Computed values

Q: What does optB88-vdW//rev-vdW-DF2 give for SiHF2 adsorbed on tetragonal MoSi2(110) with mixed Mo/Si termination (remark: the same calculation in rev-vdW-DF2 missed its lab check)?
A: The reaction energy to form it from the gases HF, SiH4 and H2 is -3.51 eV.

Task: estimate the optB88-vdW//rev-vdW-DF2 result for cyclo-CH2CH2CH2CH2CH/CoSi(100) (Co/Si termination) (remark: the same calculation in rev-vdW-DF2 missed its lab check).
Answer: ΔE_form (ref. CH4(g) and H2(g)) 3.15 eV

Q: What does rev-vdW-DF2 give for adsorbed TiBr on the silicon-terminated (210) surface of TiSi (indexed with b < c < a) (remark: this method missed its lab check)?
A: The ΔE_f (vs. Ti(s), HBr(g), H2(g)) is -1.47 eV.

Q: What does optB88-vdW//rev-vdW-DF2 give for CH3NC on the Sc/Si-terminated ScSi(010) surface (c < a < b setting) (remark: the same calculation in rev-vdW-DF2 missed its lab check)?
A: The reaction energy to form it from the gases CH4, NH3 and H2 is 2.03 eV.

Task: estimate the r²SCAN+rVV10//rev-vdW-DF2 result for acac adsorbed on Ru(10-15) (acac: acetylacetonate) (remark: the same calculation in rev-vdW-DF2 missed its lab check).
Answer: reaction energy to form it from the gases CH4, H2O and H2 3.26 eV

Q: What does r²SCAN+rVV10//rev-vdW-DF2 give for NH adsorbed on NH-covered Rh(111) (initial coverage 6.0 per nm²) (simulation cell of 1.01 nm² in the surface plane) (remark: the same calculation in rev-vdW-DF2 missed its lab check on clean surfaces; the slab's lower magnetic state isn't used)?
A: The ΔE_form (ref. NH3(g) and H2(g)) is 0.40 eV and the shift in adsorption energy vs. the clean surface (positive if weaker) is 0.68 eV.

Q: What does rev-vdW-DF2 give for SiH3SiH2 on a NiSi(010) surface terminated by both Ni and Si atoms (indexed with b < a < c) (remark: this method missed its lab check; an adsorbate has partly split)?
A: The ΔE_form (ref. SiH4(g) and H2(g)) is -1.30 eV.

Task: estimate the HSE06 (relaxed in HSE06) result for F interstitial in 1:3:2 (In:Ga:Zn) amorphous In-Ga-Zn oxide (fluoride site at q = -1, bond lengths F–Zn 2.07 and 2.11 Å, F–In 2.16 Å, E_F at the CBM, relative to ½F2) (remark: a learned potential made the glass; not checked against measurements; one site in one model).
Answer: energy required to form the defect in charge state -1 -3.37 eV